| crystal | symmetry | system | theory | result |
|---|---|---|---|---|
| MoAlB | C2/c | Zn substituting for Al, 1 in 10 | GGA-PBEsol | unit-cell parameter a 3.184 Å; lattice parameter b 13.99 Å; cell parameter along the c axis 3.087 Å; average nearest-neighbor distance at the doped site 2.316 Å; per-atom volume change ΔV/V0 -0.217 % |
| ordered In0.5Ga0.5Sb | P3m1, #156 | Hg replacing Ga, 1 in 9 | GGA-PBEsol | unit-cell parameter a 4.462 Å; cell parameter along the c axis 7.374 Å; ⟨dNN⟩ (dopant site, 4-fold coordination) 2.778 Å; per-atom volume change ΔV/V0 0.565 % |